First-principles data

Task: estimate the r2SCAN+rVV10 result for Zn2BiS (space group R-3m).
Answer: formation energy -0.24 eV per atom

Task: estimate the DFT-PBEsol result for TiRuCN (space group R-3m).
Answer: formation energy -0.32 eV per atom

Task: estimate the WC result for Pt5AuIn2 (space group I4/mmm) (remark: doubtful: it includes the strain energy of another functional's geometry).
Answer: formation energy -0.33 eV per atom

Q: What does DFT-HSE06 give for BaCaOS (space group P6_3mc)?
A: The formation energy is -2.45 eV per atom.

Task: estimate the PET-MAD-S 1.6 (machine-learned potential) result for ZrAu3 (space group P6_3/mmc).
Answer: formation energy -0.43 eV per atom

Q: What does DFT (LDA) give for SnSi7C2Ge6 (space group Imm2) (remark: doubtful: it includes the strain energy of another functional's geometry)?
A: The formation energy is 0.34 eV per atom.

Task: estimate the SCAN result for tetragonal scheelite LuNbO4 (remark: doubtful: it includes the strain energy of another functional's geometry).
Answer: formation energy -3.37 eV per atom

Q: What does DFT-HSE06 give for Hf3CN2 (space group I4/mmm) (remark: doubtful: it includes the strain energy of another functional's geometry)?
A: The formation energy is -1.59 eV per atom.

Q: What does PET-MAD-S 1.6 (machine-learned potential) give for MgZn3Se3Te (space group Amm2)?
A: The formation energy is -0.94 eV per atom.

Q: What does DFT-PBEsol give for NaPS2 (space group C2/c)?
A: The formation energy is -0.60 eV per atom.

Q: What does DFT-HSE06 give for Sc4Au6CuAg (space group I4mm)?
A: The formation energy is -0.74 eV per atom.

Task: estimate the optPBE-vdW result for Sr4TeSe3 (space group R-3m).
Answer: formation energy -2.08 eV per atom

Q: What does DFT-HSE06 give for Hf2TiAl (space group P4/mmm) (remark: doubtful: it includes the strain energy of another functional's geometry)?
A: The formation energy is -0.20 eV per atom.

Q: What does mBEEF give for Ga8PAs5Sb2 (space group R3m) (remark: doubtful: it includes the strain energy of another functional's geometry)?
A: The formation energy is -0.33 eV per atom.

Q: What does r2SCAN+D3(BJ) give for Ga3Al3TeSe2S3 (space group P31m)?
A: The formation energy is -0.80 eV per atom.

Q: What does DFT-HSE06 give for NbMoCu (space group P4/nmm)?
A: The formation energy is 0.08 eV per atom.